Computed values

Formula  Space group  Theory  Remark  Mixing energy relative to Ti2N2Se and Hf2N2Se in the P-3m1 structure [meV per atom]
Hf3TiN4Se2  Cm  hybrid DFT (HSE06)  doubtful: it includes the strain energy of another functional's geometry  15.11